Relaxed structures from a DFT study of a Si vacancy near the interface of SiO2 on Si0.5Ge0.5(001) strained to Si

They can include metastable forms and reference structures, such as a clean host or a free molecule. Learned potentials proposed many of the starting structures, and made any amorphous part.

A periodic cell (Ge44H6O69Si88, charge -3, net moment 1 μB), relaxed in r2SCAN:
207
Lattice="10.8886 0 0 0 10.8886 0 0.5626 0.159 30.5215" pbc="T T T"
O 2.832 8.174 0.116
O 8.356 2.672 0.244
Si 1.67 7.103 0.62
Si 1.317 1.261 0.741
Si 4.373 4.146 0.669
Si 3.897 9.329 0.653
Si 7.261 1.559 0.795
Si 7.478 7.374 0.796
Si 9.103 9.118 0.769
Si 9.414 3.781 0.877
Si 2.769 5.399 1.877
Si 8.284 5.497 2.006
Ge 0.104 8.247 1.98
Ge 5.586 8.251 1.953
Si 2.788 10.884 2.027
Ge 5.699 2.811 2.079
Si 8.246 10.822 2.132
Ge 0.073 2.623 2.195
Ge 4.174 6.777 3.319
Ge 4.192 1.398 3.39
Si 1.514 4.072 3.4
Ge 9.68 6.797 3.447
Si 1.463 9.555 3.449
Si 7.01 4.168 3.495
Si 6.851 9.555 3.5
Ge 9.582 1.264 3.585
Si 2.859 2.776 4.811
Ge 5.531 5.438 4.844
Si 2.845 8.182 4.753
Si 8.264 8.197 4.8
Si 8.295 2.775 4.87
Ge 0.146 5.382 4.853
Ge 5.511 10.896 4.895
Ge 0.108 10.8 4.951
Ge 1.52 1.379 6.241
Ge 1.54 6.81 6.218
Si 4.126 9.508 6.24
Ge 6.953 1.398 6.268
Si 4.173 4.097 6.262
Si 9.639 4.066 6.277
Ge 6.946 6.829 6.25
Si 9.554 9.479 6.29
Si 8.273 5.402 7.64
Ge 10.983 8.148 7.631
Si 2.812 10.851 7.646
Ge 11.013 2.738 7.685
Ge 5.575 2.784 7.664
Si 2.845 5.441 7.668
Ge 5.546 8.218 7.667
Si 8.243 10.854 7.687
Ge 4.187 1.361 9.009
Si 1.45 9.502 9.022
Ge 9.606 1.339 9.099
Si 1.525 4.082 9.057
Si 6.968 4.098 9.092
Ge 4.167 6.836 9.116
Ge 9.606 6.76 9.063
Si 6.881 9.562 9.119
Si 2.873 2.734 10.429
Si 8.267 8.185 10.43
Si 8.26 2.721 10.516
Ge 5.574 5.423 10.509
Ge 11.013 5.367 10.468
Si 2.787 8.26 10.495
Ge 5.392 10.835 10.547
Ge 11.039 10.842 10.492
Ge 1.875 1.08 11.834
Si 9.613 9.463 11.842
Ge 6.824 1.379 11.909
Si 4.216 4.033 11.885
Si 9.712 3.98 11.891
Ge 1.491 6.785 11.867
Ge 6.917 6.886 11.908
Si 3.679 9.859 12.023
Ge 0.365 2.557 13.242
Si 2.908 5.413 13.238
Ge 5.373 8.429 13.212
Si 8.204 10.792 13.162
Si 8.345 5.401 13.279
Ge 11.015 8.176 13.3
Ge 5.445 2.706 13.471
Si 1.757 9.568 14.345
Ge 9.671 1.177 14.466
Ge 4.25 6.859 14.636
Ge 3.922 1.169 14.737
Si 1.662 4.027 14.654
Si 7.014 4.102 14.686
Ge 9.656 6.763 14.735
Si 6.872 9.563 14.681
Si 11.083 10.627 15.743
Si 8.411 2.622 15.894
Si 2.76 8.182 15.959
Si 8.253 8.215 16.043
Ge 11.165 5.36 16.053
Ge 5.833 5.676 16.079
Si 3.102 2.922 16.225
Ge 5.606 10.955 16.18
O 1.074 0.821 16.61
Si 10.093 3.586 17.187
Si 4.255 4.571 17.336
Si 4.001 9.586 17.345
Si 9.516 9.717 17.264
Si 7.383 1.131 17.383
Si 1.873 6.554 17.381
Si 0.81 1.986 17.686
O 2.298 2.635 17.715
Ge 6.945 7.166 17.752
O 3.117 5.621 17.926
O 8.538 10.929 17.855
H 3.102 10.512 18.098
H 9.645 3.976 18.54
O 5.077 3.956 18.623
O 10.055 8.923 18.624
O 6.925 1.998 18.716
O 1.144 7.124 18.738
Si 5.351 8.537 18.871
O 11.226 1.239 19.059
Si 6.385 3.378 19.355
Si 10.667 7.643 19.401
O 7.589 4.469 19.47
O 9.611 6.404 19.489
Si 8.021 6.038 19.634
O 5.97 9.817 19.755
O 4.781 7.521 20.064
Si 10.929 1.248 20.624
O 5.895 3.063 20.863
O 11.06 8.138 20.906
O 9.339 1.193 21.01
O 0.676 2.6 21.221
O 7.75 6.355 21.242
Si 5.651 10.398 21.225
O 4.646 0.775 21.294
O 0.699 10.784 21.256
O 3.286 2.983 21.493
Si 4.742 2.338 21.708
Si 4.585 7.674 21.655
O 1.608 4.967 21.92
Si 10.929 9.43 21.853
O 7.035 10.914 21.871
O 3.057 7.279 22.029
Si 8.6 0.251 22.108
Si 1.815 3.346 22.068
O 4.948 9.202 22.082
O 9.345 9.701 22.109
O 5.531 6.681 22.512
Si 7.037 6.126 22.672
Si 2.341 6.079 22.835
O 7.01 4.563 23.138
O 5.219 2.539 23.253
O 0.763 9.154 23.27
O 8.766 0.931 23.563
O 1.597 2.826 23.584
O 3.478 5.248 23.638
O 1.337 6.69 23.941
O 7.734 6.968 23.879
Si 6.219 3.505 24.085
H 2.049 3.255 24.317
Si 0.669 8.069 24.453
O 10.033 7.754 24.809
O 7.225 2.561 24.927
Si 8.109 1.208 25.002
O 5.357 4.358 25.164
Si 3.94 5.123 25.169
Si 8.586 7.224 25.228
O 7.199 10.813 25.446
O 2.767 4.223 25.844
O 4.07 6.582 25.834
O 1.397 8.64 25.759
O 9.338 1.456 26.022
O 8.72 5.821 26.042
O 7.95 8.373 26.189
O 5.437 8.848 26.227
Si 6.883 9.57 26.449
H 2.845 10.611 26.387
O 0.774 2.701 26.669
Si 4.554 7.672 26.934
Si 2.149 9.445 26.944
Si 2.047 3.579 27.145
Si 10.171 2.245 27.156
O 9.368 3.619 27.491
Si 8.978 5.199 27.52
O 3.249 8.4 27.559
O 3.136 2.629 27.859
O 5.293 4.176 27.926
O 6.915 10.187 27.948
O 5.426 6.852 28.03
O 1.073 9.954 28.037
O 1.625 4.786 28.114
O 5.393 1.465 28.245
O 10.199 6.043 28.197
O 10.361 1.192 28.371
O 7.608 5.359 28.351
Si 4.589 2.837 28.542
Si 6.024 5.462 28.629
Si 6.152 0.248 29.029
Si 0.58 5.544 29.096
Si 11.032 10.774 29.09
O 9.921 9.771 29.703
O 1.398 6.742 29.797
O 5.074 10.233 29.827
H 7.725 7.286 29.889
O 7.231 0.949 29.988
O 4.455 3.133 30.119
O 10.886 4.476 30.138
O 5.739 5.394 30.219
H 2.45 2.349 30.288
O 1.009 0.36 30.351

A periodic cell (Ge44H6O69Si88, charge -2), relaxed in r2SCAN:
207
Lattice="10.8886 0 0 0 10.8886 0 0.5626 0.159 30.5215" pbc="T T T"
O 2.837 8.171 0.138
O 8.354 2.674 0.257
Si 1.673 7.09 0.607
Si 3.914 9.329 0.641
Si 1.308 1.245 0.722
Si 4.385 4.151 0.653
Si 7.261 1.548 0.782
Si 7.482 7.359 0.772
Si 9.123 9.112 0.76
Si 9.426 3.785 0.855
Si 2.781 5.4 1.883
Si 8.292 5.503 2.009
Ge 0.117 8.235 1.983
Ge 5.596 8.236 1.955
Si 2.792 10.887 2.025
Ge 5.698 2.802 2.074
Si 8.255 10.826 2.132
Ge 0.082 2.628 2.187
Ge 4.178 6.776 3.327
Ge 4.191 1.4 3.394
Si 1.511 4.084 3.408
Si 6.997 4.172 3.494
Ge 9.683 6.801 3.454
Si 1.461 9.564 3.452
Si 6.848 9.563 3.501
Ge 9.595 1.27 3.579
Si 2.86 2.782 4.827
Si 2.847 8.188 4.766
Si 8.265 8.2 4.82
Si 8.297 2.772 4.873
Ge 0.149 5.398 4.866
Ge 5.529 5.447 4.856
Ge 5.508 10.907 4.902
Ge 0.108 10.811 4.961
Ge 1.539 6.823 6.232
Si 4.128 9.518 6.25
Ge 1.52 1.385 6.251
Ge 6.946 1.409 6.274
Si 4.171 4.109 6.279
Si 9.639 4.074 6.278
Ge 6.935 6.839 6.263
Si 9.554 9.494 6.307
Si 8.272 5.413 7.645
Ge 10.986 8.163 7.648
Ge 11.014 2.746 7.691
Ge 5.571 2.787 7.682
Si 2.851 5.466 7.691
Ge 5.543 8.232 7.69
Si 2.815 10.864 7.659
Si 8.226 10.866 7.704
Ge 4.194 1.356 9.035
Si 1.455 9.516 9.04
Ge 9.595 1.355 9.098
Si 1.524 4.093 9.061
Si 6.962 4.113 9.101
Ge 9.601 6.775 9.066
Ge 4.16 6.871 9.155
Si 6.852 9.59 9.153
Si 2.876 2.748 10.43
Si 8.258 8.201 10.43
Si 8.251 2.729 10.519
Ge 5.577 5.442 10.52
Ge 11.004 5.372 10.462
Ge 11.027 10.859 10.486
Si 2.784 8.302 10.55
Ge 5.327 10.811 10.621
Ge 1.854 1.102 11.819
Si 9.614 9.47 11.837
Ge 6.822 1.374 11.902
Si 4.222 4.04 11.889
Si 9.707 3.991 11.887
Ge 1.492 6.774 11.858
Ge 6.917 6.907 11.918
Si 3.543 9.891 12.207
Ge 0.367 2.579 13.227
Si 2.919 5.419 13.242
Ge 5.369 8.445 13.226
Si 8.209 10.797 13.159
Si 8.353 5.416 13.277
Ge 11.008 8.156 13.28
Ge 5.471 2.718 13.463
Si 1.793 9.514 14.305
Ge 9.689 1.185 14.442
Si 1.675 4.026 14.646
Ge 4.288 6.842 14.64
Ge 3.983 1.171 14.734
Si 7.038 4.104 14.689
Ge 9.669 6.758 14.744
Si 6.891 9.56 14.682
Si 11.128 10.643 15.688
Si 8.442 2.623 15.886
Si 2.804 8.17 15.955
Si 8.267 8.21 16.041
Ge 0.298 5.355 16.052
Ge 5.866 5.669 16.091
Si 3.118 2.914 16.208
Ge 5.646 10.956 16.189
O 1.098 0.827 16.579
Si 10.119 3.582 17.189
Si 9.564 9.704 17.229
Si 4.283 4.553 17.329
Si 4.023 9.596 17.339
Si 7.431 1.129 17.378
Si 1.897 6.544 17.376
Si 0.835 1.977 17.677
O 2.325 2.625 17.698
Ge 6.964 7.171 17.755
O 8.608 10.934 17.815
O 3.145 5.61 17.907
H 3.111 10.52 18.077
H 9.666 3.968 18.54
O 5.101 3.92 18.608
O 10.116 8.919 18.583
O 6.98 1.99 18.714
O 1.179 7.107 18.737
Si 5.365 8.541 18.869
O 0.367 1.217 19.041
Si 6.418 3.367 19.348
Si 10.7 7.641 19.388
O 7.609 4.473 19.45
O 9.633 6.411 19.468
Si 8.046 6.038 19.628
O 5.991 9.818 19.746
O 4.787 7.524 20.052
Si 10.956 1.242 20.609
O 5.929 3.055 20.855
O 11.082 8.142 20.891
O 9.366 1.189 20.996
O 0.704 2.601 21.188
O 7.779 6.35 21.234
Si 5.673 10.397 21.22
O 0.726 10.783 21.25
O 4.669 0.774 21.287
O 3.314 2.989 21.468
Si 4.599 7.673 21.646
Si 4.765 2.338 21.696
Si 10.953 9.43 21.846
O 1.629 4.965 21.904
O 7.06 10.911 21.862
Si 1.84 3.344 22.042
O 3.072 7.28 22.025
Si 8.624 0.251 22.097
O 4.972 9.198 22.074
O 9.37 9.702 22.103
O 5.548 6.672 22.489
Si 7.054 6.122 22.66
Si 2.357 6.075 22.824
O 7.031 4.562 23.131
O 5.232 2.545 23.244
O 0.784 9.146 23.262
O 8.786 0.934 23.553
O 1.62 2.813 23.555
O 3.494 5.246 23.628
O 1.35 6.681 23.933
O 7.743 6.97 23.869
Si 6.235 3.506 24.075
H 2.082 3.234 24.287
Si 0.683 8.06 24.443
O 10.046 7.749 24.801
O 7.237 2.559 24.921
Si 8.119 1.204 24.987
O 5.376 4.361 25.158
Si 3.955 5.117 25.157
Si 8.597 7.223 25.214
O 7.207 10.809 25.429
O 2.786 4.208 25.832
O 4.072 6.573 25.836
O 1.405 8.629 25.757
O 9.34 1.445 26.023
O 8.726 5.818 26.031
O 7.96 8.369 26.181
O 5.444 8.843 26.215
Si 6.891 9.565 26.428
H 2.836 10.615 26.392
O 0.78 2.692 26.66
Si 4.56 7.671 26.923
Si 2.151 9.438 26.938
Si 10.177 2.239 27.146
Si 2.054 3.572 27.124
O 9.38 3.616 27.49
Si 8.983 5.194 27.505
O 3.26 8.402 27.558
O 3.134 2.625 27.86
O 5.293 4.176 27.924
O 6.918 10.185 27.931
O 5.434 6.856 28.027
O 1.074 9.934 28.042
O 1.63 4.786 28.092
O 10.197 6.043 28.194
O 5.398 1.469 28.252
O 7.615 5.352 28.345
O 10.37 1.189 28.37
Si 4.587 2.839 28.535
Si 6.031 5.463 28.613
Si 6.16 0.244 29.01
Si 0.587 5.54 29.071
Si 11.028 10.763 29.078
O 9.909 9.764 29.698
O 1.405 6.733 29.788
O 5.086 10.228 29.819
H 7.743 7.295 29.86
O 7.244 0.929 29.982
O 4.445 3.14 30.117
O 10.899 4.471 30.122
O 5.752 5.396 30.211
H 2.439 2.32 30.255
O 0.991 0.331 30.363

A periodic cell (Ge44H6O69Si88, charge -1, net moment 1 μB), relaxed in r2SCAN:
207
Lattice="10.8886 0 0 0 10.8886 0 0.5626 0.159 30.5215" pbc="T T T"
O 2.845 8.16 0.129
O 8.361 2.666 0.247
Si 4.383 4.144 0.634
Si 1.676 7.083 0.593
Si 3.916 9.321 0.628
Si 1.301 1.246 0.719
Si 9.126 9.107 0.748
Si 7.265 1.543 0.768
Si 9.43 3.78 0.841
Si 7.485 7.354 0.758
Si 2.783 5.391 1.87
Ge 5.601 8.23 1.943
Si 8.297 5.497 1.992
Ge 0.123 8.232 1.966
Si 2.793 10.879 2.007
Ge 5.701 2.798 2.053
Si 8.262 10.822 2.12
Ge 0.078 2.628 2.188
Ge 4.186 6.764 3.31
Ge 4.198 1.389 3.367
Si 1.516 4.081 3.401
Ge 9.695 6.791 3.429
Si 1.471 9.555 3.436
Si 7.003 4.162 3.473
Si 6.86 9.555 3.486
Ge 9.592 1.263 3.577
Si 2.855 8.173 4.748
Si 2.869 2.765 4.801
Ge 5.542 5.437 4.836
Si 8.287 8.192 4.795
Si 8.287 2.768 4.869
Ge 0.156 5.401 4.856
Ge 0.127 10.809 4.941
Ge 5.515 10.9 4.877
Ge 1.53 1.386 6.239
Si 4.18 4.091 6.246
Ge 1.545 6.824 6.228
Ge 6.957 6.827 6.232
Si 4.138 9.51 6.221
Ge 6.931 1.395 6.271
Si 9.644 4.071 6.256
Si 9.588 9.478 6.278
Si 8.287 5.41 7.63
Ge 5.56 8.217 7.644
Si 2.811 10.833 7.635
Ge 11.004 2.739 7.67
Ge 5.55 2.779 7.69
Si 2.855 5.428 7.65
Ge 11.025 8.189 7.663
Si 8.281 10.872 7.65
Ge 4.112 1.361 9.04
Si 1.532 4.067 9.042
Ge 9.632 6.772 9.043
Ge 9.669 1.281 9.09
Si 6.984 4.093 9.078
Ge 4.185 6.821 9.078
Si 1.434 9.595 9.085
Si 6.936 9.554 9.058
Ge 11.043 5.379 10.447
Si 8.325 8.215 10.412
Si 2.812 8.253 10.439
Ge 5.533 10.917 10.445
Si 2.721 2.654 10.485
Si 8.339 2.729 10.459
Ge 5.578 5.404 10.485
Ge 0.401 0.261 10.627
Si 9.701 9.596 11.709
Si 4.155 4.014 11.829
Ge 1.541 6.791 11.846
Ge 7.017 6.82 11.847
Si 4.037 9.715 11.835
Ge 6.922 1.41 11.875
Si 9.826 3.914 11.867
Si 8.268 10.799 13.125
Ge 0.546 2.412 13.176
Si 2.919 5.401 13.238
Ge 10.947 8.164 13.162
Ge 5.529 8.32 13.172
Ge 2.599 0.312 13.312
Si 8.426 5.355 13.253
Ge 5.545 2.803 13.358
Ge 9.68 1.226 14.446
Si 1.433 9.465 14.543
Si 1.645 4.023 14.636
Ge 4.276 6.859 14.588
Si 6.936 9.555 14.629
Si 7.046 4.141 14.697
Ge 9.668 6.783 14.716
Ge 4.177 1.435 14.858
Si 8.422 2.646 15.897
Si 2.813 8.187 15.926
Si 10.924 10.699 15.888
Ge 11.159 5.373 16.037
Ge 5.84 5.713 16.08
Si 8.278 8.236 16.052
Ge 5.642 10.889 16.149
Si 3.069 3.033 16.27
O 1.081 0.879 16.575
Si 10.09 3.618 17.204
Si 4.002 9.6 17.327
Si 7.337 1.177 17.377
Si 4.261 4.651 17.373
Si 1.844 6.599 17.355
Si 9.424 9.756 17.378
Si 0.807 2.01 17.7
O 2.3 2.658 17.735
Ge 6.963 7.179 17.757
O 3.102 5.699 17.913
O 8.397 10.931 17.93
H 3.097 10.556 18.027
H 9.634 4.012 18.549
O 6.82 2.059 18.657
O 5.05 4.067 18.68
O 1.104 7.228 18.669
O 9.962 8.961 18.718
Si 5.351 8.547 18.868
O 11.207 1.219 19.033
Si 6.352 3.427 19.376
Si 10.647 7.672 19.43
O 7.588 4.481 19.465
O 9.622 6.406 19.483
Si 8.034 6.043 19.652
O 5.941 9.842 19.725
O 4.766 7.527 20.031
Si 10.931 1.241 20.615
O 5.89 3.066 20.871
O 11.082 8.134 20.924
O 9.343 1.185 20.992
O 0.686 2.604 21.17
O 7.762 6.366 21.244
Si 5.648 10.4 21.22
O 0.713 10.782 21.238
O 4.649 0.777 21.298
O 3.285 2.984 21.486
Si 4.574 7.665 21.634
Si 4.735 2.338 21.722
O 7.047 10.893 21.84
O 1.603 4.968 21.894
Si 10.949 9.438 21.869
Si 1.808 3.348 22.048
O 3.048 7.273 21.997
Si 8.605 0.248 22.101
O 4.952 9.19 22.056
O 9.365 9.706 22.114
O 5.522 6.659 22.466
Si 7.028 6.12 22.67
Si 2.335 6.076 22.816
O 7.012 4.556 23.122
O 5.217 2.539 23.26
O 0.789 9.168 23.279
O 8.753 0.948 23.545
O 1.566 2.821 23.555
O 3.474 5.247 23.616
O 1.337 6.69 23.923
O 7.698 6.97 23.88
Si 6.222 3.509 24.085
H 2.022 3.235 24.296
Si 0.665 8.062 24.446
O 10.017 7.75 24.752
O 7.223 2.566 24.933
Si 8.103 1.208 24.992
Si 3.934 5.122 25.148
O 5.362 4.377 25.151
Si 8.583 7.223 25.21
O 7.196 10.809 25.424
O 2.771 4.204 25.817
O 4.049 6.581 25.821
O 1.364 8.606 25.78
O 9.334 1.444 26.013
O 8.731 5.819 26.022
O 7.959 8.371 26.179
O 5.44 8.838 26.203
Si 6.885 9.562 26.423
H 2.813 10.6 26.351
O 0.773 2.688 26.654
Si 4.549 7.67 26.912
Si 2.139 9.434 26.932
Si 10.169 2.238 27.139
Si 2.049 3.566 27.116
O 9.371 3.615 27.482
Si 8.98 5.194 27.497
O 3.254 8.407 27.55
O 3.133 2.619 27.845
O 5.293 4.168 27.912
O 6.916 10.178 27.926
O 5.42 6.848 28.012
O 1.081 9.948 28.046
O 1.634 4.781 28.084
O 5.398 1.463 28.242
O 10.196 6.037 28.19
O 7.61 5.359 28.331
O 10.358 1.19 28.365
Si 4.585 2.832 28.521
Si 6.025 5.459 28.597
Si 6.16 0.239 29
Si 0.589 5.533 29.06
Si 11.022 10.768 29.073
O 9.907 9.759 29.688
O 1.406 6.727 29.78
H 7.745 7.288 29.847
O 5.087 10.223 29.812
O 7.245 0.921 29.974
O 4.441 3.132 30.104
O 10.909 4.463 30.115
O 5.748 5.392 30.197
H 2.433 2.326 30.258
O 0.973 0.339 30.366

A periodic cell (Ge44H6O69Si88, charge -1, net moment 1 μB), relaxed in r2SCAN:
207
Lattice="10.8886 0 0 0 10.8886 0 0.5626 0.159 30.5215" pbc="T T T"
O 2.831 8.179 0.138
O 8.341 2.686 0.253
Si 4.376 4.156 0.649
Si 1.665 7.1 0.601
Si 3.907 9.338 0.631
Si 1.302 1.25 0.715
Si 7.253 1.556 0.777
Si 9.415 3.798 0.842
Si 7.476 7.371 0.769
Si 9.118 9.122 0.762
Si 2.775 5.411 1.879
Ge 5.591 8.251 1.946
Si 8.284 5.513 2.002
Ge 0.114 8.246 1.984
Si 2.791 10.895 2.017
Ge 5.692 2.811 2.071
Si 8.255 10.841 2.131
Ge 0.074 2.646 2.17
Ge 4.173 6.793 3.317
Ge 4.186 1.405 3.386
Si 1.498 4.098 3.399
Ge 9.678 6.809 3.445
Si 1.463 9.578 3.448
Si 6.99 4.185 3.486
Si 6.843 9.576 3.492
Ge 9.592 1.297 3.569
Si 2.848 2.79 4.806
Ge 5.525 5.467 4.842
Si 2.844 8.197 4.766
Si 8.266 8.216 4.805
Ge 5.505 0.027 4.895
Si 8.291 2.791 4.87
Ge 0.138 5.41 4.865
Ge 0.123 10.853 4.941
Si 4.153 4.122 6.241
Ge 1.528 6.834 6.232
Ge 6.935 6.855 6.247
Si 4.122 9.534 6.247
Ge 1.516 1.421 6.266
Ge 6.937 1.423 6.265
Si 9.628 4.09 6.283
Si 9.572 9.53 6.259
Ge 5.551 2.82 7.649
Si 8.271 5.443 7.642
Ge 10.995 8.225 7.62
Ge 10.998 2.774 7.718
Si 2.824 5.436 7.67
Ge 5.533 8.23 7.674
Si 2.821 10.891 7.662
Si 8.261 10.889 7.663
Ge 4.179 1.415 9.03
Ge 9.61 6.846 9.021
Si 1.458 9.558 9.047
Ge 9.601 1.349 9.117
Si 1.505 4.11 9.111
Si 6.942 4.127 9.07
Ge 4.145 6.825 9.099
Si 6.919 9.576 9.077
Si 8.256 8.204 10.438
Si 2.821 2.711 10.494
Si 8.239 2.769 10.484
Ge 5.552 5.433 10.505
Ge 11.02 5.528 10.452
Si 2.821 8.287 10.473
Ge 5.525 10.919 10.474
Ge 11.034 10.871 10.537
Si 9.602 4.182 11.762
Si 3.935 9.823 11.848
Si 4.156 4.071 11.885
Ge 1.514 6.899 11.934
Ge 6.876 6.909 11.903
Si 9.584 9.492 11.862
Ge 1.74 1.153 11.991
Ge 6.876 1.417 11.956
Ge 0.267 2.897 13.026
Si 8.198 5.368 13.246
Ge 5.412 8.453 13.191
Si 8.307 10.872 13.234
Si 2.902 5.479 13.268
Ge 5.337 2.675 13.434
Ge 10.861 8.136 13.369
Ge 9.905 1.361 14.336
Si 1.608 4.113 14.638
Ge 4.201 6.957 14.645
Si 6.916 4.051 14.703
Ge 9.534 6.63 14.747
Si 6.897 9.592 14.66
Si 1.279 0.476 14.995
Ge 3.888 1.255 14.958
Si 0.778 9.169 15.357
Si 8.484 2.636 15.803
Si 8.184 8.147 16.01
Ge 11.164 5.385 16.127
Ge 5.791 5.724 16.086
Si 2.723 8.128 16.159
Ge 5.647 10.905 16.242
Si 3.021 3.036 16.275
O 1.067 0.785 16.624
Si 9.719 9.5 17.044
Si 10.078 3.581 17.191
Si 7.606 1.07 17.28
Si 4.318 4.538 17.385
Si 4.003 9.602 17.436
O 8.874 10.88 17.491
Si 1.953 6.448 17.552
Si 0.768 1.961 17.686
O 2.218 2.706 17.73
Ge 6.942 7.147 17.787
O 3.191 5.515 18.101
H 3.144 10.577 18.17
O 5.238 3.748 18.486
H 9.638 3.947 18.548
O 10.19 8.819 18.475
O 7.203 1.899 18.663
O 1.212 6.997 18.894
Si 5.372 8.526 18.927
O 11.216 1.201 19.047
Si 6.536 3.24 19.301
Si 10.701 7.595 19.412
O 7.647 4.419 19.453
O 9.616 6.383 19.468
Si 8.04 5.991 19.641
O 6.017 9.801 19.783
O 4.794 7.509 20.094
Si 10.953 1.248 20.624
O 5.987 2.917 20.78
O 11.009 8.16 20.897
O 9.365 1.22 21.021
O 0.745 2.599 21.163
O 7.748 6.327 21.226
O 4.631 0.736 21.297
Si 5.675 10.39 21.256
O 0.709 10.781 21.257
O 3.362 3.02 21.393
Si 4.782 2.311 21.657
Si 4.601 7.662 21.693
O 1.645 4.963 21.891
Si 10.918 9.442 21.864
O 7.046 10.959 21.878
Si 1.89 3.345 22.007
Si 8.613 0.285 22.122
O 3.067 7.291 22.05
O 4.998 9.183 22.112
O 9.338 9.727 22.116
O 5.544 6.652 22.525
Si 7.054 6.105 22.673
Si 2.346 6.075 22.832
O 7.036 4.542 23.124
O 5.239 2.55 23.2
O 0.755 9.141 23.268
O 1.71 2.779 23.511
O 8.788 0.957 23.575
O 3.482 5.248 23.634
O 1.323 6.674 23.927
O 7.764 6.957 23.859
Si 6.226 3.495 24.069
H 2.143 3.209 24.255
Si 0.672 8.056 24.453
O 10.041 7.751 24.837
O 7.208 2.547 24.932
Si 8.107 1.205 25.008
O 5.364 4.351 25.145
Si 3.947 5.115 25.162
Si 8.591 7.214 25.224
O 7.202 10.799 25.428
O 1.418 8.63 25.75
O 2.778 4.204 25.831
O 4.073 6.568 25.843
O 9.319 1.448 26.049
O 8.709 5.806 26.034
O 7.934 8.354 26.182
O 5.425 8.85 26.22
Si 6.878 9.56 26.43
H 2.839 10.616 26.408
O 0.769 2.695 26.663
Si 4.551 7.67 26.93
Si 2.15 9.437 26.942
Si 2.045 3.574 27.125
Si 10.169 2.244 27.161
O 9.374 3.62 27.51
Si 8.975 5.196 27.512
O 3.248 8.395 27.569
O 3.127 2.629 27.862
O 5.287 4.185 27.927
O 6.913 10.187 27.931
O 5.431 6.864 28.035
O 1.064 9.93 28.041
O 1.627 4.791 28.092
O 5.398 1.479 28.25
O 10.192 6.054 28.186
O 10.372 1.196 28.386
O 7.612 5.36 28.36
Si 4.581 2.845 28.533
Si 6.027 5.47 28.616
Si 6.154 0.249 29.004
Si 0.581 5.55 29.061
Si 11.027 10.762 29.079
O 9.904 9.768 29.703
O 1.395 6.742 29.788
O 5.074 10.237 29.812
H 7.74 7.307 29.857
O 7.235 0.927 29.987
O 4.438 3.144 30.118
O 10.888 4.486 30.115
H 2.433 2.322 30.246
O 5.745 5.403 30.216
O 0.992 0.321 30.369
